DFT results

r²SCAN+rVV10 run on Bi2MgI2 in R-3m finished: magnetization M = 0.00 μ_B/atom